| Formula | Symmetry | Case | Functional | Result |
|---|---|---|---|---|
| Pb3SSeTe | C2/m | (110) surface, 12.4 Å film | optB86b-vdW | ionization energy 4.80 eV |
| trimanganese dinitride | - | (101) film, about 11 Å thick, with Fe for the outermost Mn | HSE03 | calculated band gap 0.00 eV |
| tau4-FeAl3Si2 | Pbcn, no. 60 | As_{Si} center, 1 in 8 | r2SCAN meta-GGA | density of states within about 0.4 eV of the Fermi level 0.227 states/eV per atom |
| ytterbium oxide bromide | P4/nmm, no. 129 | sheet, 3 layers | vdW-DF2 | cleavage energy 0.24 J/m² |
| barium titanium fluoride BaTiF5 | C2/c, no. 15 | neutral V_{F} center (site 2 of 3), 42-atom cell | HSE06 hybrid DFT | calculated widest gap near the Fermi level 4.077 eV; calculated gap between filled and empty levels 1.281 eV; net spin moment of the cell 7 μB; largest spin moment on one atom 1.577 μB |
| Hf3ZrSSe7 | P3m1, no. 156 | Sb_{Se} center (site 7 of 7), 1 in 21 | PET-OMat-S+D3(BJ) (machine-learned potential) | substitution energy 2.54 eV |
| LaAg2Al2 | P4/nmm | neutral Al vacancy (5-fold site), 40-atom cell, from the pure elements | r2SCAN+SOC | formation energy 1.50 eV |
| MgTl2SiTe2Se2 | C2, no. 5 | - | MVS | electron effective mass 0.36 electron masses |